First-principles data

Crystal & Symmetry & Functional & Incompressibility [GPa] \\
\hline
Pa₃Ge & #221 & r2SCAN & 114 \\
Na2P2S6 & P21/m & r2SCAN & 13 \\